Simulation summary

When an ordered alloy with Sb on 1 of 16 Si sites in Si in Fd-3m (neutral Si15Sb cell of symmetry F-43m, in tension along [111], other stresses relaxed) is calculated with PBEsol, the σ_true at 1% tensile strain is 1.25 GPa, the σ_true at 2.5% tensile strain is 3.20 GPa, the σ_true at 5% tensile strain is 6.50 GPa, the σ_true at 7.5% tensile strain is 9.92 GPa, the σ_true at 10% tensile strain is 13.0 GPa and the σ_true at 12.5% tensile strain is 15.1 GPa.
We ran r2SCAN on an ordered alloy with C on 1 of 8 Ga sites in GaAs (gallium arsenide) in F-43m (cell formula Ga7CAs8, SG F-43m, charge 0, tensile axis [111], other σ_ij = 0) (remark: run without spin, though a magnetic state lies lower at the highest stress) and found that its σ_true at 1% tensile strain is 1.22 GPa, its σ_true at 2.5% tensile strain is 2.93 GPa, its σ_true at 5% tensile strain is 5.24 GPa, its σ_true at 6.2% tensile strain is 5.96 GPa, its σ_true at 7.5% tensile strain is 6.55 GPa and its σ_true at 10% tensile strain is 7.69 GPa.
When Ir (iridium) in Fm-3m (uniaxial tension along [100] superimposed on a constant hydrostatic pressure of 8 GPa, other stress components relaxed, stress and strain relative to the hydrostatic state) is calculated with r2SCAN (remark: past the first instability in r2SCAN), the σ_true at 27.5% tensile strain is 57.2 GPa, the σ_true at 30% tensile strain is 56.5 GPa and the σ_true at 32.5% tensile strain is 55.2 GPa.
When an ordered alloy with Y on 1 of 8 Al sites in AlN (aluminum nitride) in P6_3mc (WZ structure, P3m1 Al7YN8 cell, charge state q = 0, tension ∥ [0001], other σ_ij = 0) is calculated with RPBE, the σ_true at 1% tensile strain is 2.49 GPa, the σ_true at 2.5% tensile strain is 6.29 GPa, the σ_true at 5% tensile strain is 12.5 GPa, the σ_true at 7.5% tensile strain is 18.3 GPa, the σ_true at 10% tensile strain is 23.1 GPa and the σ_true at 11.7% tensile strain is 24.9 GPa.
When an ordered alloy with Be on 1 of 8 Ga sites in GaN (gallium nitride) in P6_3mc (WZ structure, P3m1 Ga7BeN8 cell, charge state q = 0, tension ∥ [0001], other σ_ij = 0) is calculated with PBEsol, the σ_true at 1% tensile strain is 3.10 GPa, the σ_true at 2.5% tensile strain is 7.81 GPa, the σ_true at 5% tensile strain is 15.5 GPa, the σ_true at 7.5% tensile strain is 22.6 GPa, the σ_true at 8.8% tensile strain is 25.2 GPa and the σ_true at 10% tensile strain is 27.3 GPa.
We ran PBEsol on InP in F-43m (in tension along [100], other stresses relaxed) and found that its σ_true at 1% tensile strain is 0.58 GPa, its σ_true at 2.5% tensile strain is 1.49 GPa, its σ_true at 5% tensile strain is 3.14 GPa, its σ_true at 7.5% tensile strain is 4.90 GPa, its σ_true at 10% tensile strain is 6.73 GPa and its σ_true at 12.5% tensile strain is 8.60 GPa.
When WSi2 in I4/mmm (C11b structure, under a constant hydrostatic tension of 2 GPa, in tension along [100], other stresses relaxed, stress and strain counted from the hydrostatic state) is calculated with RPBE, the σ_true at 1% tensile strain is 3.57 GPa, the σ_true at 2.5% tensile strain is 8.53 GPa, the σ_true at 5% tensile strain is 15.9 GPa, the σ_true at 7.5% tensile strain is 22.1 GPa, the σ_true at 10% tensile strain is 27.4 GPa and the σ_true at 12.5% tensile strain is 31.5 GPa.
We ran PBEsol on Cu (copper) in Fm-3m (under uniaxial tension along [111], all other stress components relaxed) (remark: past the first instability in r2SCAN) and found that its σ_true at 27.5% tensile strain is 25.2 GPa and its σ_true at 30% tensile strain is 24.3 GPa.
When Ta (tantalum) in Im-3m (under uniaxial tension along [210], all other stress components relaxed) is calculated with r2SCAN, the σ_true at 1% tensile strain is 1.60 GPa, the σ_true at 2.5% tensile strain is 4.11 GPa, the σ_true at 5% tensile strain is 7.87 GPa, the σ_true at 7.5% tensile strain is 10.8 GPa, the σ_true at 10% tensile strain is 12.3 GPa and the σ_true at 12.5% tensile strain is 14.3 GPa.
When C (carbon) in Fd-3m (under uniaxial tension along [110], all other stress components relaxed) is calculated with PBEsol, the σ_true at 1% tensile strain is 11.2 GPa, the σ_true at 2.5% tensile strain is 26.8 GPa, the σ_true at 5% tensile strain is 49.6 GPa, the σ_true at 7.5% tensile strain is 68.6 GPa, the σ_true at 10% tensile strain is 84.1 GPa and the σ_true at 12.5% tensile strain is 96.5 GPa.
When TaN in Fm-3m (in tension along [100], other stresses relaxed) is calculated with r2SCAN (remark: in r2SCAN the structure is unstable, or nearly so, even before it's strained), the σ_true at 12.5% tensile strain is 28.0 GPa, the σ_true at 13.8% tensile strain is 27.2 GPa and the σ_true at 15% tensile strain is 26.4 GPa.
We ran r2SCAN on RuAl in Pm-3m (in tension along [110], other stresses relaxed) (remark: run without spin, though a magnetic state lies lower at the highest stress) and found that its σ_true at 1% tensile strain is 3.00 GPa, its σ_true at 2.5% tensile strain is 7.26 GPa, its σ_true at 5% tensile strain is 13.7 GPa, its σ_true at 7.5% tensile strain is 19.4 GPa, its σ_true at 10% tensile strain is 24.4 GPa and its σ_true at 12.5% tensile strain is 28.7 GPa.